We ran LAK on r2SCAN geometries on an O atom (bonded to 1 In and 2 Zn; to 1 In and 3 Zn without the defect; 3.81 Å from the defect) at interstitial H (charge -1; as H on metal; nearest metals In at 1.9 Å, In at 2.1 Å, Ga at 3.1 Å, Zn at 3.3 Å and Zn at 3.5 Å) in amorphous InGaZnO4 of low density (5.24 g/cm³) (remark: such values missed their lab check; a learned potential made the glass; usually not the lowest form at this charge) and found that its ¹⁷O NMR quadrupolar coupling parameter C_Q is 2.37 MHz.